Computed values

crystal; symmetry; theory; remark; formation enthalpy [eV atom⁻¹]
monoclinic Zr2LiS4; No. 12; r²SCAN; -; -1.81
monoclinic GdGaO3 (gadolinium orthogallate); No. 12; SevenNet-l3i5 (machine-learned potential); -; -2.52
monoclinic Mo3SSe4Te; No. 8; PET-OMAD-S (machine-learned potential); doubtful: it includes the strain energy of another functional's geometry; -0.67
hexagonal Ti2SiC; No. 187; r²SCAN; doubtful: it includes the strain energy of another functional's geometry; -0.56
ReWS2Se2; P3m1; PBE+D3(BJ); -; -0.49
hexagonal Al2Ni7Ge2; No. 187; PET-OMat-S (machine-learned potential); -; -0.36
tetragonal Mn2AsCl; No. 99; TPSS; doubtful: it includes the strain energy of another functional's geometry; -0.18
rhombohedral VTaCN; No. 160; GGA-PBEsol; -; -0.90
WS3; P21/c; r²SCAN; doubtful: it includes the strain energy of another functional's geometry; -0.39
monoclinic CSi3O8; No. 12; GGA-PBE; doubtful: it includes the strain energy of another functional's geometry; -1.77
LuYIr6B4; P6/mmm; GGA-PBEsol; -; -0.68
ScB4P5; R3m; DFT-LDA; doubtful: it includes the strain energy of another functional's geometry; -0.39
orthorhombic CTiO4; No. 31; r²SCAN; doubtful: it includes the strain energy of another functional's geometry; -1.53
monoclinic TaPO; No. 14; GGA-PBEsol; doubtful: it relaxed to a cell whose proportions differ from the given one's by over 8%; -1.45
Sn2GeSi5; Cm; MACE-MPA-0 (machine-learned potential); -; 0.11
monoclinic PtTaSe4; No. 10; AM05; doubtful: it includes the strain energy of another functional's geometry; -0.45